DFT results

Crystal, Symmetry, Case, Functional, Remark, Result
Br₂ adspecies on the Si termination of tetragonal MoSi₂(112), -, -, detailed balance with unit sticking on optB88-vdW//rev-vdW-DF2, the same calculation in rev-vdW-DF2 missed its lab check on binding energies, log10 of the desorption rate constant in s⁻¹ (200 °C) -0.1; log10 of the desorption rate constant in s⁻¹ (300 °C) 2.5; log10 of the desorption rate constant in s⁻¹ (400 °C) 4.3
amorphous InZnO_x (In/Zn = 1/5), -, "O atom (bonded to 1 In and 3 Zn; 3.12 Å from the defect) at an O vacancy holding one H (charge +1; as H on metal; the missing O was bonded to 4 Zn; nearest metals Zn at 1.8 Å, Zn at 1.8 Å, Zn at 2.4 Å, Zn at 2.9 Å and Zn at 3.1 Å)", r2SCAN meta-GGA, such values missed their lab check; a learned potential made the glass, quadrupole coupling C_Q of ¹⁷O 1.26 MHz; field-gradient asymmetry η 0.87
low-cristobalite SiO₂ (101) facet terminated by single silanols at 4.9/nm², -, "surface O atom (bonded to Si; accepting an H bond from N, accepting an H bond from O; 0.5 Å below the adsorbate-free surface's top heavy atom) beside reacted Zr(NEt2)4 (turned into C16H42N4Zr (with H2 from the slab, on O)), adsorbed at an areal density of 0.61/nm²", r²SCAN+rVV10, other products may be lower, bond length O-Si 1.58 Å; hydrogen-bond length from H to its acceptor (accepted from O) 1.67 Å; hydrogen-bond length from H to its acceptor (accepted from N) 1.60 Å
(2×2) oxygen-covered Ru(0001) surface (¼ ML in threefold hcp sites), -, "reaction Hf(NEtMe)4 → C12H31HfN4* + H* (by C-H scission, on the surface's metal atoms; Hf(NEtMe)4 = tetrakis(ethylmethylamido)hafnium), 1.01 nm² surface unit cell, gas-phase pressure of 10 Pa", transition-state theory on optB88-vdW//r²SCAN+rVV10, r2SCAN+rVV10 missed its lab check on sticking probabilities; assumes that the H is carried off; crowded by its periodic images; with estimated vibrations, "log10 of the net rate per site in s⁻¹, ignoring competing reactions (150 °C) 4.1; log10 of the net rate per site in s⁻¹, ignoring competing reactions (250 °C) 4.1; log10 of the net rate per site in s⁻¹, ignoring competing reactions (350 °C) 4.0; log10 of the net rate per site in s⁻¹, ignoring competing reactions (450 °C) 4.0"
amorphous In-Ga-Zn-O (In:Ga:Zn = 1:1:2), -, "Zn atom (neighbours O at 1.94, 1.97 and 2.09 Å; H at 1.67 Å; nearest metal Zn at 2.63 Å; 1.67 Å from the defect) at an O vacancy holding one H (charge +1; as H on metal; the missing O was bonded to 1 In and 2 Zn; nearest metals Zn at 1.8 Å, Zn at 1.9 Å, In at 2.8 Å, Zn at 2.8 Å and Zn at 3.3 Å)", r2SCAN meta-GGA, such values missed their lab check; a learned potential made the glass, quadrupole coupling C_Q of ⁶⁷Zn 20.3 MHz; field-gradient asymmetry η 0.64
one K interstitial in FSG (SiOF) with 7% F, -, "charge state q = +1, arithmetic mean over cells", r2SCAN meta-GGA, not checked against measurements; the glass is a bond-switching model, barrier to migrate 10 Å from its lowest site 0.99 eV
silicon (Si), -, "Cᵢ–Hᵢ center, spin-polarized, total moment 1 μB at charge state 0 and 0 μB at charge state -1", HSE06 hybrid DFT, such values missed their lab check, "relaxation energy (charge 0, from the geometry of charge -1) 0.23 eV; Huang Rhys factor (charge 0, from the geometry of charge -1) 12; effective phonon energy (charge 0, along the 0/-1 configuration coordinate) 19 meV; relaxation energy (charge -1, from the geometry of charge 0) 0.17 eV; Huang Rhys factor (charge -1, from the geometry of charge 0) 9.1; effective phonon energy (charge -1, along the 0/-1 configuration coordinate) 19 meV"
"clean silicon-terminated germanium (001) surface, 2×1", -, "reaction Si2H6(g) → Si2H5* + H* (dissociative adsorption) at the two atoms of one dimer (bare Si and bare Si), A = 2.56 nm² per surface cell", HSE06-D3(BJ)//r²SCAN+rVV10, not checked against measurements, adsorption energy before reaction (negative if bound) -0.79 eV; reaction energy (from the separated reactants to the product) -2.64 eV
Mo(110) with half a monolayer of O adsorbed at three-fold hollows in a (2×1) pattern, -, "C atom (bonded to O and Ru, and to 3 Mo of the surface) of intact adsorbed tricarbonyl(2,3-dimethylbutadiene)ruthenium, adsorbed at an areal density of 0.89/nm²", RPBE ΔSCF on r²SCAN+rVV10 geometries, "its lab check passed, but had no case like this; at best metastable, as a reacted form is lower", "core-level C 1s binding energy (from the Fermi level, calibrated to one measured line) 284.65 eV"
a-InGaZnO₄ cooled at a rate of 3 × 10¹² K/s, -, "Ga atom (bonded to 4 O; 2.68 Å from the defect) at interstitial H (charge +1; as a hydroxyl; nearest metals Zn at 2.4 Å, Zn at 2.5 Å, In at 2.7 Å, Ga at 2.7 Å and Zn at 2.8 Å)", r2SCAN meta-GGA, such values missed their lab check; a learned potential made the glass; includes a lasting rearrangement of the glass, quadrupole coupling C_Q of ⁷¹Ga 25.3 MHz; field-gradient asymmetry η 0.06
amorphous Si3N4 with 4.3 NH2 and 4.3 NH per nm², -, "reaction N-H* + MoCl5 → N-MoCl4* + HCl at a full inhibitor layer of butanoic acid (bound by nPrCOOH + NH2* → C4H7O2* + NH3; 4.3 per nm²), 1.16 nm² cell", HSE06-D3(BJ)//r²SCAN+rVV10, "not checked against measurements; from a constrained structure, not a true saddle; its edge-sharing tetrahedra may be unusually reactive; one patch of a glass that a learned potential made; the slab has a lower form", "transition-state energy (relative to the separated reactants) 1.05 eV; shift of the transition-state energy by the inhibitor (inhibited less uninhibited surface, each at its best site) 2.32 eV"
cyclo[CH₂CH₂CH₂CHCH]* → cyclo[CH₂CH₂CHCHCH]* + H* on C54-type TiSi₂(111) with Si termination, -, -, harmonic transition-state theory on r²SCAN+rVV10//rev-vdW-DF2, the same calculation in rev-vdW-DF2 missed its lab check on barriers, "log10 of the forward rate constant in s⁻¹ (200 °C) 3.5; log10 of the forward rate constant in s⁻¹ (300 °C) 5.3; log10 of the forward rate constant in s⁻¹ (400 °C) 6.5; log10 of the backward rate constant in s⁻¹ (300 °C, per site at unit coverages) 7.4; log10 of the reaction probability per collision from the gas (300 °C) -5.5"
monoclinic gallium oxide, -, "C_{O}–C_{O} center, charge -2, on the O site with 3 Ga at 1.84 to 1.94 Å, atom: C with 1 C at 1.58 Å and 3 Ga at 1.91 to 1.96 Å, part of the defect", r²SCAN ΔSCF, such values missed their lab check, initial-state part of the C 1s shift (relative to interstitial C at charge +4) -9.43 eV
hexane adsorbed on bare Cu(111), -, molecularly adsorbed at 0.67 per nm², vdW-DF2, the same calculation in r2SCAN+rVV10 missed its lab check, adsorption energy (negative if bound) -0.51 eV
"Gd-doped layered hexagonal AlN (8.33% of cation sites, layers held flat)", -, "unstressed, disorder represented by a single Al₄₄Gd₄N₄₈ quasirandom cell", r²SCAN+rVV10, not checked against measurements, lattice constant a 3.352 Å; lattice constant c 4.266 Å
pseudomorphic V on Rh(100), -, -, DFT (PBEsol), the same calculation in r2SCAN+rVV10 missed its lab check on wetting; a layer relaxed to another structure in this method, energy per atom to add monolayer 2 from the unstrained bulk metal -0.13 eV; energy per atom to add monolayer 3 from the unstrained bulk metal 0.27 eV
"Sr:ZrO₂ in the antipolar Pbca phase, 3.12 cation% Sr, with compensating V_O on 1.56% of O sites", -, "epitaxially strained to the (001) plane of the polar phase at 0% biaxial strain, in its own lowest-energy orientation, single Zr₃₁SrO₆₃ SQS", HSE06 on r²SCAN+rVV10 geometries, not checked against measurements, calculated band gap (counting any defect levels) 5.36 eV
amorphous In-Ga-Zn-O (In:Ga:Zn = 2:1:3), -, "Zn atom (neighbours O at 1.87, 1.89 and 1.90 Å; nearest metal Zn at 3.00 Å; 2.59 Å from the defect) at an O vacancy (charge +2; the missing O was bonded to 2 In, 1 Ga and 1 Zn; nearest metals In at 2.4 Å, In at 2.5 Å, Zn at 2.6 Å, Ga at 2.8 Å and Zn at 2.9 Å)", r2SCAN meta-GGA, such values missed their lab check; a learned potential made the glass, quadrupole coupling C_Q of ⁶⁷Zn 55.6 MHz; field-gradient asymmetry η 0.24
amorphous In-Ga-Zn-O (In:Ga:Zn = 3:2:1), -, "In atom (neighbours O at 2.10, 2.16, 2.17, 2.19 and 2.22 Å; nearest metal Zn at 2.94 Å; 4.79 Å from the defect) at an O vacancy (charge +1; the missing O was bonded to 3 In and 1 Ga; nearest metals In at 1.6 Å, Ga at 2.0 Å, In at 2.5 Å, In at 2.7 Å and Zn at 3.3 Å)", r2SCAN meta-GGA, a learned potential made the glass; it may ionize in a larger cell; this form is never the stable one in HSE06, net s spin on the atom (in its PAW sphere) 0.009 electrons; net p spin on the atom (in its PAW sphere) 0.001 electrons; net d spin on the atom (in its PAW sphere) 0.000 electrons
bare Pt(111), -, "(benzene)(1,3-cyclohexadiene)ruthenium adsorbed, 1.07 nm² cell", transition-state theory on r²SCAN+rVV10, "a lower, reacted state exists; its electronic state is in doubt", Arrhenius activation energy of molecular desorption (250 °C) 1.81 eV; log10 of the prefactor of molecular desorption in s⁻¹ (250 °C) 18.8; log10 of the rate constant of molecular desorption in s⁻¹ (150 °C) -2.8; log10 of the rate constant of molecular desorption in s⁻¹ (250 °C) 1.3; log10 of the rate constant of molecular desorption in s⁻¹ (350 °C) 4.1; log10 of the rate constant of molecular desorption in s⁻¹ (450 °C) 6.1
tantalum disilicide (TaSi₂), "P6₂22, #180", "Mn diffusion by exchange with a vacancy, Ta-site substitutional–vacancy pair, vacancy also on the Ta site", optB86b-vdW on r²SCAN geometries, not checked against measurements, solute-vacancy binding energy (positive if they attract) 0.27 eV
"Si-O bond breaking by HF (aqueous, SiO_xN_y cluster model Si(NH₂)₂(OH)-OSiH₃)", -, "extra explicit waters: 3, etchant: 1 M, mechanism: associative", r²SCAN-D4/SMD//B3LYP-D4, this method missed its lab check, "Gibbs energy of the third intermediate relative to the separated reactants (adduct, 25 °C) -57.9 kJ/mol; Gibbs energy of the fourth transition state relative to the separated reactants (Si-F forms, 25 °C) -22.0 kJ/mol; Gibbs energy of the fourth intermediate relative to the separated reactants (adduct, 25 °C) -74.6 kJ/mol; Gibbs energy of the fifth transition state relative to the separated reactants (Si-O breaks, 25 °C) -10.5 kJ/mol; Gibbs energy of the product complex relative to the separated reactants (25 °C) -53.3 kJ/mol"
cobalt monosilicide (CoSi), "P2₁3, #198", Nb_{Si} center, r2SCAN meta-GGA, -, relaxation volume (216-site supercell) 8.7 Å³; distance from the defect atom to the nearest Co atom 2.43 Å; displacement of the Nb defect atom from the center of its site 0.06 Å; Bader charge of the Nb defect atom 1.24 e
alpha-Al2O3, R-3c, "Si on Al's site next to interstitial H, charge +1, spin 1/2, about C1 symmetry, nucleus: O with 4 Al at 1.87 to 1.97 Å and 1 H at 2.01 Å, 2.01 Å from the atom with the most spin", HSE06 hybrid DFT, this charge is never the stable one, net p spin on the atom (in its PAW sphere) 0.045 electrons